[HSE06] 4H-carborundum [P6₃mc], interstitial oxygen atom neighboring an interstitial oxygen atom, 4H polytype, charge -1, spin 1/2, about C1 symmetry, nucleus: C with 4 Si at 1.84 to 2.00 Å and 1 O at 2.10 Å, with the most spin (remark: this charge is never the stable one): A_iso(¹³C) = 82.2 MHz, dipolar ¹³C hyperfine coupling constant T (A∥ = a_iso + 2T) = 38.7 MHz, Voronoi atomic spin population ρ = 0.376 electrons, s-orbital spin population in the atom's PAW sphere = 0.018 electrons, p-orbital spin population in the atom's PAW sphere = 0.217 electrons
[DD-PBE0 on HSE06 geometries] cubic diamond (carbon), substitutional boron dopant neighboring a carbon vacancy, charge 0, spin 1/2, about Cs symmetry, nucleus: C with 4 C at 1.54 to 1.56 Å, 2.44 Å from the atom with the most spin, mean of 2 alike, the higher in isotropic coupling's size of 2 such (remark: may be spin-contaminated): A_iso(¹³C) = 23.3 MHz, dipolar ¹³C hyperfine coupling constant T (A∥ = a_iso + 2T) = 3.70 MHz, Voronoi atomic spin population ρ = 0.028 electrons